Calculated properties

r2SCAN+D3(BJ) predicts that Zr4S2Se5Te (P3m1, trigonal) ((0001) biaxial strain, ε = +1.5%) has an εzz (z normal to the (0001) plane) of -0.732 %.
MEAM (force field) predicts that Ti2VNi3 (R-3m, rhombohedral) (uniaxial [1-100] strain of +2%, laterally clamped) has a strain energy of 4.526 meV atom⁻¹ and a uniaxial stress (tension positive) of 5.112 GPa.
PBEsol+DMFT predicts that ErTiSi (P4/nmm, tetragonal) ((110) biaxial strain, ε = +2.4%) has a highest long-lived on-site d-electron moment in the paramagnetic (PM) phase of 0.290 μB, a maximum short-time (τ = 0) d-shell moment of 1.655 μB and a mass enhancement m*/m of 1.199.
PET-OMat-S (machine-learned potential) predicts that Ta5Hf4Ni (P4/mmm) has an elastic stiffness coefficient c44 of 49.50 GPa, a Poisson's ratio (Hill) of 0.426, a longitudinal acoustic velocity (polycrystalline average) of 3.389 km/s, a polycrystalline transverse sound velocity of 1.213 km/s and a Debye characteristic temperature from elastic data of 153.3 K.
CHGNet 0.3.0 (machine-learned potential) predicts that CaRhO6Br (P312, trigonal) (+2.4% (0001) biaxial strain, out-of-plane dimension fixed) has a strain energy of 14.74 meV atom⁻¹ and an average in-plane stress (tensile positive) of 6.523 GPa.
PBEsol+DMFT gives Mn6SiGeC2 (I-42m, tetragonal) ((001) biaxial strain, ε = +1%) a calculated bandgap of 0.0 eV.
PBEsol predicts that Tl2SiS3 (C2/m, monoclinic) has a static εr of 22.
PBEsol gives NaAc2OsSe6 (Fm-3m, cubic) a formation energy per atom of -0.9 eV/atom.
PBEsol predicts that MnSb4Se7 (C2/m, monoclinic) (ferromagnetic alignment) has a cell parameter a of 13.08 Å, a b lattice parameter of 3.991 Å, a lattice constant c of 12.09 Å, a density of 5.968 g/cm^3 and a ⟨dNN⟩ of 2.689 Å.
PBEsol predicts that IrRuNi4Al6 (I4mm, tetragonal) has an average volume per atom of 12 Å³ per atom.
WC predicts that BaSr3Au4Pb4 (C2/m, monoclinic) has an electronic DOS in a window of about ±0.4 eV centered on the Fermi energy of 0.548 states/eV per atom.
LDA gives Pb3MgO (Pm-3m, cubic) a formation energy per atom of -0.4 eV/atom.